Calculated properties

[r2SCAN with hybrid band edges] amorphous Ga0.8Nb0.2O1.7 on GaN (remark: a learned potential made the glass; this method failed a lab check: barrier for electrons): electron barrier = 1.026 eV
[HSE06 hybrid DFT] Al_Si substitutional defect at the Si(110)-SiO2 interface, abrupt-interface model, incorporated dose: 1.59x10^14 at/cm2 (remark: an idealized interface; this method failed its lab check): segregation energy (from the interior of Si) = -0.66 eV
[r2SCAN meta-GGA] film of Pd3Tl on a-Al2O3 (remark: a learned potential made the glass): work function of the parted electrode = 4.324 eV, unrelaxed work of separation = 0.610 J/m²
[r2SCAN meta-GGA] crystalline Pt3Nb on amorphous Al2O3 (remark: a learned potential made the glass): work function of the parted electrode = 4.750 eV, unrelaxed work of separation = 2.136 J/m²
[r2SCAN+rVV10] I41/amd Sn(100) on Im-3m Li(110): work of separation = 1.61 J/m², shortest distance across = 2.76 Å, contact potential = 0.90 eV
[r2SCAN with HSE06 band edges] Cr3Ge on diamond(001) (remark: this method failed its lab check): electron barrier = 3.56 eV, hole barrier = 1.73 eV
[a dielectric-dependent hybrid+SOC] β-AlGaO3/β-Al0.5In0.25Ga1.25O3 interface (substrate: β-Al0.5In0.25Ga1.25O3(010)): electron barrier from the first layer into the second = -0.832 eV, computed first layer's gap = 6.057 eV, computed second layer's gap = 5.135 eV
[r2SCAN+rVV10 with HSE06 band edges] TiSi2(001) [Fddd]/AgBr(111) contact (remark: this method failed a lab check: a barrier's change between two metals on one substrate): electron barrier = 1.36 eV, hole barrier = 0.58 eV
[r2SCAN+rVV10] Al(111) on Li-ended LiAlO2(101) (γ-LiAlO2 structure): spacing = 2.00 Å
[r2SCAN+rVV10 with HSE06 band edges] hexagonal CdS(10-10)/CaMg2As2(10-11) heterointerface: valence offset (film less substrate) = -1.07 eV, conduction offset (film less substrate) = -0.72 eV
[r2SCAN+rVV10] vertical ZrS3/GeI2 heterostructure of monolayers: binding energy = 12.95 meV/Å², spacing = 3.536 Å, interface dipole = 0.017 eV
[HSE06+SOC] Si0.75Ge0.21875Sn0.03125/Si interface (substrate: Si(001)): electron barrier from the first layer into the second = -0.059 eV, hole barrier from the first layer into the second = 0.360 eV, computed first layer's gap = 0.821 eV, computed second layer's gap = 1.123 eV
[r2SCAN+rVV10 with HSE06 band edges] Mn3Ga(112)/Mg2PN3(100) contact (remark: this method failed a lab check: a barrier's change between two metals on one substrate): electron barrier = 2.82 eV, hole barrier = 2.33 eV
[r2SCAN+rVV10 with HSE06 band edges] Si2N2O(010) (sinoite structure) with an Os(0001) overlayer: electron barrier = 4.21 eV
[r2SCAN meta-GGA] Ir on β-Ga2O3(-201): interface energy = 2.51 J/m²
[r2SCAN meta-GGA] a-Si0.9Hf0.1O2/monolayer WS2 stack (remark: a learned potential made the glass; this method failed its lab check): insulator density = 2.778 g/cm³, insulator's optical permittivity = 2.253
[r2SCAN+rVV10] C(001) (diamond structure) with a Ca(111) overlayer: spacing = 1.63 Å
[r2SCAN meta-GGA] Lu3Si5 on Si(001), with segregated Se: interface energy = 0.55 J/m²
[r2SCAN+rVV10] TaB(001)/InGaSb2(100) [zincblende (110)] junction: shortest distance across = 2.09 Å, interface dipole = -1.07 eV
[r2SCAN with HSE06 band edges] Er3Si5/Ga2AsSb(110) Schottky contact (remark: this method failed a lab check: a barrier's change between two contacts on one III–V crystal; this method failed a lab check: a barrier's change between two nitrides or other such compounds on Si or Ge; 4f levels left out): electron barrier = 0.07 eV, hole barrier = 0.34 eV
[r2SCAN+rVV10] VN(100)/InSe(0001) [P-6m2] junction (remark: this method failed a lab check: work of separation): work of separation = 0.43 J/m²
[r2SCAN meta-GGA] a-Al0.6Si0.4O0.38N0.88/GaSb stack (remark: a learned potential made the glass; this method failed its lab check): insulator density = 2.814 g/cm³, insulator's optical permittivity = 3.529
[r2SCAN+rVV10] Ba3V2O8(01-12)/PbZrO3(100) junction: work of separation = 0.86 J/m², shortest distance across = 2.05 Å, interface dipole = -0.06 eV
[r2SCAN meta-GGA] ScGa2/AlGaSb2(001) Schottky contact: interface energy = 0.55 J/m²